* AgGaSTe (space group I212121): rev-vdW-DF2 formation enthalpy -0.4 eV per atom
* CuCoP (space group P4/nmm): r2SCAN mean atomic volume 12 Å3/atom
* YGeTe (space group P4/nmm): optB88-vdW mean atomic volume 26 Å3/atom
* HfVSe2Te2 (space group P-3m1): LDA mean atomic volume 23 Å3/atom
* Tl4H4Te3Se (space group P1): N12 (remark: doubtful: it includes the strain energy of another functional's geometry) mixing enthalpy with respect to P-1 TlHSe and P-1 TlHTe 3.302 meV per atom
* AlInGaBSb3As (space group Pm): LAK electronic DOS in a window of about ±0.4 eV centered on the Fermi energy 0.067 states/eV per atom
* MoWC2 (space group P-1): optB86b-vdW electronic DOS in a window of about ±0.4 eV centered on the Fermi energy 0.456 states/eV per atom
* TiTaWGa (space group F-43m): PBEsol longitudinal wave velocity of the polycrystalline aggregate 4.614 km s⁻¹, polycrystalline transverse sound velocity 2.092 km s⁻¹, Debye temperature (elastic) 279.3 K